{"compound": "double perovskite La₂NiRuO₆", "system": "double counting: following, kelvin: 1200", "method": "PBEsol+DMFT at 1200 K, paramagnetic", "paramagnet's gap by DMFT [eV]": 0.4, "paramagnet's largest lasting local moment along one axis by DMFT [μB]": 1.8, "largest instantaneous local moment along one axis by DMFT [μB]": 2.05}
{"compound": "NbMnB", "space_group": "#63", "method": "r2SCAN", "calculated band gap [eV]": 0.00}
{"compound": "MnHfO3", "space_group": "Pnma", "method": "r2SCAN", "density [g/cm³]": 8.02, "energy above competing phases [meV/atom]": 57, "cohesive energy [eV/atom]": 6.61}
{"compound": "MnMo(BO3)2", "space_group": "R-3", "method": "r²SCAN+U", "volume [Å³ per atom]": 10.0}